{"formula": "BiCr2AgBr8", "sg": "I422", "xc": "r2SCAN meta-GGA", "remark": "not the ground state; doubtful: two programs disagree under PBEsol", "largest atomic spin magnetic moment [μB]": 3.682}